Simulation summary

Task: estimate the PET-MAD, on structures that it relaxed and DFT didn't result for γ′-AlNi3(1 1 1) (Pm-3m, No. 221) (remark: on (111), O next to Al, H to Al and Ni).
Answer: MLIP activation barrier Ea for H2O dissociation from the gas phase at MLIP-optimized geometries 0.10 eV, energy barrier for H2O(ads) dissociation from a machine learning force field (MLFF), with structures optimised by the same model 0.49 eV and transition-state energy for H2O dissociation (MLIP energies and geometries) 0.10 eV